amorphous phase of InGaZnO4 (270 K/ps quench), mean spectrum of 8 random O atoms, defect-free, quenched sample 2, 1 eV broadening, energy scale calibrated to ZnO's measured peak by r2SCAN with half a core hole (remark: such values missed their lab check; a learned potential made the glass) => photon energy at which the O K-edge absorption cross section first reaches 0.25 Mb 531.67 eV, O K-edge XAS centroid (528–548 eV) 538.83 eV, energy of the 1st of 2 peaks in the oxygen K-edge X-ray absorption spectrum 535.3 eV, position of the 2nd of 2 oxygen K-edge absorption peaks 538.1 eV